Calculated properties

| formula | case | method | sextet–doublet electronic energy difference, E(sextet) − E(doublet) [eV] |
|---|---|---|---|
| gaseous MnCp(CO)2(NH3)⁺ | doublet, cation of: amminedicarbonyl(cyclopentadienyl)manganese | B2GP-PLYP-D3(BJ)//ωB97X-D3(BJ) | 0.69 |